The B_Si-Mn_i complex in c-elemental silicon (charge +1, C3v symmetry, local vibrational mode: the only one) was studied in r²SCAN, where its mode frequency (harmonic) equals 654 cm⁻¹, its harmonic vibrational frequency (64-site supercell, single k-point) equals 660 cm⁻¹, its harmonic vibrational frequency with the defect's ¹¹B replaced by ¹⁰B equals 682 cm⁻¹ and its harmonic frequency with one ²⁸Si atom 2.10 Å from the defect's B replaced by ³⁰Si equals 652 cm⁻¹.
Within rev-vdW-DF2//r2SCAN+rVV10, the reaction [C2H3O2]* + Mo(PhEt)2 → [C2H3O2]Mo(PhEt)* + PhEt (Mo(PhEt)2 = bis(ethylbenzene)molybdenum) at a full inhibitor layer of acetic acid (bound by AcOH + OH* → C2H3O2* + H2O; 3.4 per nm²) on amorphous SiO2 with 4.1 OH per nm² (1.45 nm² cell) (remark: not checked against measurements; one patch of a glass that a learned potential made; the separated products may be too high; the slab has a lower form) is found to have a reaction energy between isolated reactants and isolated products of 1.01 eV.
a w-Al0.67Sc0.33N(0001) capacitor (Al(111) electrodes, shorted, V = 0) (8 cation planes thick, ordered alloy with zigzag chains of the rarer cation, fcc Al strained to fit the film, abrupt single-domain model, with 1/3 H added for each outermost cation at its top interface, polarized toward the top interface) was studied in RPBE on r2SCAN+rVV10 geometries (remark: not checked against measurements; an electrode reconstructed; an electrode reconstructed in the reference capacitor; includes any change in the interface's reconstruction), where its energy change from the stoichiometric interface (relative to H2 at 0 K, uncorrected) equals 0.20 eV per H added.
gaseous RuBr⁻ (quintet, anion of: ruthenium monobromide) was studied in ωB97X-D3(BJ), where its distance between Ru and Br equals 2.524 Å.
Within r²SCAN, an In atom (bonded to 4 O at 2.01 to 2.12 Å) in low-density a-InGaZnO4 (ρ = 4.75 g/cm³) (defect-free, quenched sample 6) (remark: such values missed their lab check, which had only other elements; a learned potential made the glass; the sign means little, as η is near 1) is found to have a QCC C_Q for In-115 of 290 MHz and a η (EFG) of 0.92.
An O atom (bonded to 1 In, 1 Ga and 1 Zn; 3.66 Å from the defect) at an O vacancy holding one H (charge -1; as H on metal; the missing O was bonded to 1 In and 2 Ga; nearest metals Ga at 1.8 Å, Ga at 2.0 Å, Ga at 2.8 Å, In at 3.0 Å and Zn at 3.3 Å) in amorphous In-Ga-Zn oxide (In:Ga:Zn = 1:3:2) was studied in LAK on r2SCAN geometries (remark: such values missed their lab check; a learned potential made the glass; metals trap two of the electrons, and in HSE06 such forms are almost never as stable as charge +1; includes a lasting rearrangement of the glass), where its ¹⁷O quadrupolar coupling constant C_Q equals 4.58 MHz.
The Ru_Ta defect in orthorhombic tritantalum pentanitride (Cmcm) (on the 8f site with 6 N neighbours at a mean 2.09 Å, with chemical potentials relative to the elements of 0 eV for Ru and -1.68 eV for Ta) was studied in r2SCAN with HSE06 band edges (remark: not checked against measurements), where its charge-state +3 formation energy (E_F at the VB maximum) equals 2.23 eV, its charge-state +2 formation energy (E_F at the VB maximum) equals 2.99 eV, its charge-state +1 formation energy (E_F at the VB maximum) equals 3.56 eV, its charge-state 0 formation energy (E_F at the VB maximum) equals 4.35 eV, its charge-state -1 formation energy (E_F at the VB maximum) equals 5.76 eV and its charge-state -2 formation energy (E_F at the VB maximum) equals 7.33 eV.
the gas-phase dissociation BMe(OMe)2⁺ → B(OMe)2 + CH3⁺ was studied in ωB97M-V//ωB97X-D3(BJ) (remark: not checked against measurements), where its D(0 K) equals 4.40 eV.
Within ωB97M-V/SMD//B3LYP-D4, OH⁻-mediated Ge–O bond scission in the GeO2 model cluster Ge(OH)F2-OGe(OH)3 in water (3 further explicit waters, etchant at 1 mol/L, associative path) (remark: this method missed its lab check) is found to have an electronic energy of INT3 (adduct) relative to the separated reactants of -199.3 kJ/mol, an electronic energy of the fourth transition state relative to the separated reactants (Ge-O forms) of -156.8 kJ/mol, an electronic energy change from the separate reactants to the fourth intermediate (adduct) of -174.0 kJ/mol, an electronic energy of the fifth transition state relative to the separated reactants (2 H transfers) of -136.0 kJ/mol, an electronic energy of the 5th intermediate (adduct) minus the sum of the electronic energies of the isolated reactants of -159.7 kJ/mol and an electronic energy of the sixth transition state relative to the separated reactants (Ge-O breaks) of -162.1 kJ/mol.
Within r²SCAN, F at the Σ3 (111)[1-10] symmetric tilt grain boundary in bcc Mo (one solute atom per 0.69 nm²) (remark: only its sign was checked against measurements) is found to have a Rice-Wang change in cleavage work per impurity atom (negative when embrittling), impurity at its minimum-energy site on either cleaved surface of -3.03 eV and an areal change in separation energy caused by the solute, for the most favorable site on either fracture surface of -0.71 J/m².
Within rev-vdW-DF2, NH2 adsorbed on Ru(0001) precovered with 2.0 tmm per nm² (1.02 nm² cell, tmm: trimethylenemethane) (remark: this method missed its lab check on clean surfaces) is found to have an E_form using NH3 gas and H2 gas as references of -0.63 eV and a change in adsorbate binding energy from the clean surface (positive = weakened, negative = strengthened) of 0.11 eV.
gaseous Si(SiH3)2 (name: bis(silyl)silicon) was studied in binary-encounter-Bethe (BEB) theory on Hartree-Fock orbitals with an ωB97M-V threshold (remark: not checked against measurements), where its peak value of the total electron ionisation cross-section Q_ion equals 13.1 Å² and its peak position of the electron-impact ionization cross section equals 55 eV.
Si diffusing by the vacancy mechanism in cubic titanium monocarbide (Fm-3m) (on Ti's site, paired with a vacancy of Ti) was studied in RPBE on r2SCAN geometries (remark: not checked against measurements; an upper bound; a lower path may be missing; activation energies built on it missed their lab check), where its activation energy for migration in three dimensions equals 4.63 eV and its E_saddle,max (solute hops) − E_min (solute–vacancy pair) equals 3.65 eV.
A Cl atom (in ClSi; bonded to Si, and to Hf of the surface) of reacted SiCl2 (split into ClSi (on Hf and O) and Cl (on Hf)) on hydroxylated monoclinic HfO2(-111), with 2.3 terminal OH and 2.3 bridging OH per nm² (coverage 0.76 per nm²) was studied in PBEsol ΔSCF on r2SCAN+rVV10 geometries (remark: not checked against measurements; other products may be lower), where its Cl 2p3/2 binding energy minus that of Cl bonded to Si in gaseous SiCl2 equals -1.89 eV.
wurtzite-type AlN with indium substituted on 8.33% of the cation sites ((0001) film at -1% biaxial strain, one quasi-random Al44In4N48 cell) was studied in LDA (remark: not checked against measurements), where its open-circuit longitudinal sound velocity along the c axis equals 10.35 km/s.
The Co_Ti defect in tausonite (strontium titanium oxide) was studied in DD-RSH-CAM, where its shortest Co–O separation, defect charge +3 equals 1.73 Å, its off-center distance of the Co dopant, charge state +3 equals 0.30 Å, its shortest Co–O separation, defect charge +2 equals 1.89 Å, its off-center distance of the Co dopant, charge state +2 equals 0.08 Å, its shortest Co–O separation, defect charge +1 equals 1.90 Å and its off-center distance of the Co dopant, charge state +1 equals 0.11 Å.
gaseous CrCp2 (name: bis(cyclopentadienyl)chromium) was studied in r2SCAN-D4//ωB97X-D3(BJ) (remark: the singlet is spin-contaminated, so the true gap is probably about twice this), where its E_el(S = 0) − E_el(S = 1) equals 0.51 eV.
the formation of cyclo[C(CH3)CH2CH2CHCH]* and H* from cyclo[C(CH3)CH2CH2CH2CH]* on the Sc/Si-terminated ScSi(010) slab (bulk axes c < a < b) was studied in RPBE//rev-vdW-DF2 (remark: the program warned about an electronic state), where its transition-state energy relative to the gas-phase reactant equals 1.02 eV.
Within r2SCAN + Boltzmann transport with a constant mean free path, tetragonal TaNi2 (I4/mmm) (r2SCAN structure) (remark: not checked against measurements; the lattice has imaginary phonons at 295 K in one or more functionals) is found to have a three-axis average of the transverse orbital MR at a field-mean free path product of 100 T nm of 0.27 %, a three-axis average of the transverse orbital MR at a field-mean free path product of 1000 T nm of 17 %, an orbital contribution to the longitudinal magnetoresistance at Bλ = 100 T nm, averaged over x, y and z of 0.14 % and an orbital contribution to the longitudinal magnetoresistance at Bλ = 1000 T nm, averaged over x, y and z of 8.2 %.
the reaction 5 Nb(CH3O)5(g) + 3 SiHCl3(g) → Nb5Si3(s) + 25 CO(g) + 69/2 H2(g) + 9 HCl(g) was studied in optB88-vdW//rev-vdW-DF2 (remark: this method missed its lab check, putting depositions too far uphill), where its E_elec(products) − E_elec(reactants) equals 57.85 eV, its Δ_rG at 200 °C, p_i = 1 bar for every gas equals 10.79 eV, its Δ_rG at 300 °C, p_i = 1 bar for every gas equals 2.93 eV and its Δ_rG at 400 °C, p_i = 1 bar for every gas equals -4.98 eV.
SiCl3CH3(ads) → SiCl2CH3(ads) + Cl(ads) on CoSi(100) with mixed Co/Si termination was studied in optB88-vdW//rev-vdW-DF2 (remark: the same calculation in rev-vdW-DF2 missed its lab check; DFT didn't follow the whole path), where its transition-state energy relative to the gas-phase reactant equals -0.41 eV.
Within ωB97M-V/SMD//B3LYP-D4, aqueous Ge–O bond hydrolysis in the SiGe oxide cluster model GeF3-OSiH3 (3 further explicit waters, in pure water, associative path) (remark: this method missed its lab check) is found to have a relative electronic energy of the pre-reactive complex (separated reactants set to zero) of -20.5 kJ/mol, an electronic energy change from the separated reactants to the first intermediate (adduct) of -81.8 kJ/mol, an E_elec of the Ge–O bond-forming transition state TS2 relative to the sum of the isolated reactant energies of -72.4 kJ/mol, an E_el(INT2, adduct) − E_el(separated reactants) of -114.2 kJ/mol, an electronic energy change from the separate reactants to transition state 3 (2 hydrogen transfers) of -77.2 kJ/mol and an electronic energy of INT3 (adduct) relative to the separated reactants of -94.8 kJ/mol.
The reaction RuCp2 → C10H9Ru* + H* (by C-H scission; RuCp2 = bis(cyclopentadienyl)ruthenium) at a full inhibitor layer of ethanol (bound by EtOH → C2H5O* + ½ H2; 4.7 per nm²) on bare Cu(111) (1.48 nm² cell) was studied in r2SCAN+rVV10 (remark: an unconfirmed saddle; the inhibitors move aside, over an unknown barrier), where its d(C–H) of the reacting pair at the TS equals 1.59 Å, its d(H–Cu) of the reacting pair at the TS equals 1.81 Å and its d(C–Cu) of the reacting pair at the TS equals 2.04 Å.
Within ωB97M-V/SMD//B3LYP-D4, silicon–nitrogen bond rupture by H2O in a cluster model of polysilazane or hydrogen-rich nitride, SiH2(NH2)-NHSiH3, with assistance from H3PO4(aq) (3 further explicit waters, etchant at 1 mol/L, associative path) (remark: this method missed its lab check; probably overstates the barrier, as another protonated group would leave first; ωB97M-V's Si-N barriers are far below those from measured etch rates) is found to have a ΔG‡(25 °C, largest rise from reactants or any earlier minimum) of 34.4 kJ/mol and a common logarithm of the transition-state theory (TST) rate per bond per second in 1 molar etchant at 25 °C of 6.8.